DFT results

Calculations on CuLaNSi (space group P4/nmm) with r²SCAN yield a shear modulus of 74.5 GPa, a tensile modulus of 188 GPa, a Poisson's ratio ν of 0.26, a ρ of 6.43 g/cm3, a bulk modulus under hydrostatic loading of 129 GPa and a universal anisotropy index A^U of 0.14.
Calculations on Cs2H2SiP4O14 (space group P-1) with r²SCAN yield a shear modulus of 11.8 GPa, a tensile modulus of 30.5 GPa, a Poisson's ratio ν of 0.29, a ρ of 3.18 g/cm3, a bulk modulus under hydrostatic loading of 21.3 GPa and a universal anisotropy index A^U of 2.4.
With r²SCAN, we obtain for In₃Mg₇ (space group C2/m) a shear modulus of 22.0 GPa, a tensile modulus of 56.7 GPa, a Poisson's ratio ν of 0.29, a ρ of 3.82 g/cm3, a bulk modulus under hydrostatic loading of 45.1 GPa and a universal anisotropy index A^U of 0.02.
Calculations on Au₄Y (space group I4/m) with r²SCAN yield a shear modulus of 27.5 GPa, a tensile modulus of 76.9 GPa, a Poisson's ratio ν of 0.40, a ρ of 15.2 g/cm3, a bulk modulus under hydrostatic loading of 124 GPa and a universal anisotropy index A^U of 1.6.
Calculations on Ga₂LuPd (space group Cmcm) with r²SCAN yield a shear modulus of 57.1 GPa, a tensile modulus of 147 GPa, a Poisson's ratio ν of 0.28, a ρ of 9.91 g/cm3, a bulk modulus under hydrostatic loading of 113 GPa and a universal anisotropy index A^U of 0.58.
With r2SCAN+U, we obtain for CaFeLa₂O₆ (space group P-1) a shear modulus of 50.6 GPa, a tensile modulus of 135 GPa, a Poisson's ratio ν of 0.34, a ρ of 6.05 g/cm3, a bulk modulus under hydrostatic loading of 140 GPa and a universal anisotropy index A^U of 1.4.
With r²SCAN, we obtain for Cd₂Cs₃F₉K (space group P-3m1) a shear modulus of 19.0 GPa, a tensile modulus of 49.8 GPa, a Poisson's ratio ν of 0.31, a ρ of 4.81 g/cm3, a bulk modulus under hydrostatic loading of 43.9 GPa and a universal anisotropy index A^U of 0.43.
With r²SCAN, we obtain for CuPtSn₂Zn₃ (space group P6₃/mmc) a shear modulus of 37.9 GPa, a tensile modulus of 101 GPa, a Poisson's ratio ν of 0.33, a ρ of 9.34 g/cm3, a bulk modulus under hydrostatic loading of 101 GPa and a universal anisotropy index A^U of 0.31.